Simulation summary

## Hf₂Ta₃C₅ (C2/m, #12), neutral missing Ta atom (site 1 of 2), vs. pure elements, 30 atoms/cell
MACE-MPA-0 (machine-learned potential) results
formation energy: 5.96 eV

## ordered Zr₀.₅Ti₀.₅SSe (P-3m1, #164), neutral missing Zr atom, vs. pure elements, 24 atoms/cell
r²SCAN+rVV10 results
remark: doubtful: it includes the strain energy of another functional's geometry
formation energy: 9.58 eV

## WMoSeTe3 (P3m1), neutral W-on-Se antisite, 24-atom cell, from the pure elements
rev-vdW-DF2 results
formation energy: 5.28 eV

## ScCdInO₄ (R3m, #160), neutral missing Cd atom, vs. pure elements, 49 atoms/cell
r2SCAN results
formation energy: 6.01 eV

## ordered Sc₀.₂₅Ga₀.₅Al₀.₂₅N (P3m1, #156), neutral missing Al atom, vs. pure elements, 32 atoms/cell
SevenNet-0+D3(BJ) (machine-learned potential) results
formation energy: 9.07 eV

## Pt₂Al₃ (P-3m1, #164), neutral O interstitial, Al-rich chemical potentials, 30 atoms per supercell, biaxial ε_∥ = -0.8% in (0001)
PBEsol results
formation energy: -1.01 eV

## cubic Ti₂C, neutral interstitial C, supercell size: 24 atoms, chemical potential limit: C-rich
PBEsol results
formation energy: -1.92 eV

## B11 ZrAg (P4/nmm, #129), neutral missing Ag atom, supercell size: 32 atoms, chemical potential limit: Zr-rich
r2SCAN results
formation energy: 1.05 eV

## GeSi₂N₄ (I-42d, #122), neutral missing N atom, vs. pure elements, 28 atoms/cell
r2SCAN results
remark: doubtful: it includes the strain energy of another functional's geometry
formation energy: 4.70 eV

## Au3Ag5 (P-6m2), neutral Ag vacancy (site 1 of 3), 24-atom cell, Ag-rich
PBE results
remark: doubtful
formation energy: 0.69 eV

## tetragonal CsAuCl₃ perovskite, neutral Cu interstitial, vs. pure elements, 30 atoms/cell
PBEsol results
formation energy: 0.74 eV

## Si-XII, neutral vacancy (site 2 of 2), vs. pure elements, 32 atoms/cell
MS2 results
remark: doubtful: it includes the strain energy of another functional's geometry
formation energy: 3.77 eV